Computed values

a-Si2N2O surface with 1.7 NH2 nm⁻², 3.4 OH nm⁻² and 3.4 NH nm⁻², reaction OH* + BuSH → SBu* + H2O (BuSH = butanethiol), 1.18 nm² cell, gas at 10 Pa
functional: transition-state theory on rev-vdW-DF2//r2SCAN+rVV10
remark: this method missed its lab check on sticking probabilities; its edge-sharing tetrahedra may be unusually reactive; one patch of a glass that a learned potential made; the slab has a lower form; with estimated vibrations
log10[k(250 °C)/s⁻¹] for the adsorbed precursor state reacting: -3.3

diamond (carbon), hydrogen interstitial defect, charge +1, C1 but nearly C2 symmetry, atom: the defect's H, with 2 C as neighbours
functional: r²SCAN
Einstein frequency along the stiffest axis (all other atoms fixed): 3039 cm⁻¹
middle principal Einstein frequency of the atom with the rest of the lattice held fixed: 1627 cm⁻¹
single-atom vibrational frequency in the softest direction with all other atoms frozen: 410 cm⁻¹